Crystal & Symmetry & Functional & Result & measured \\
\hline
α-ThC2 & - & the RPA on formation and cohesion (on r2SCAN's orbitals) & ACFDT-RPA formation energy -0.26 eV per atom & formation enthalpy -117.2 kJ/mol, or -0.4049 eV/atom (monoclinic, 298 K) \\
BaBS3 & P21/c, monoclinic & the RPA on formation and cohesion (on r2SCAN's orbitals) & ACFDT-RPA formation energy -1.29 eV per atom; cohesive energy in the random-phase approximation 4.41 eV per atom & - \\
CaMg2P2 & P-3m1, trigonal & the RPA on formation and cohesion (on r2SCAN's orbitals) & ACFDT-RPA formation energy -1.14 eV per atom; cohesive energy in the random-phase approximation 3.34 eV per atom & - \\
Ca5O4(OH)2 & P-3m1 & the RPA on formation and cohesion (on r2SCAN's orbitals) & ACFDT-RPA formation energy -2.75 eV per atom; cohesive energy in the random-phase approximation 4.84 eV per atom & - \\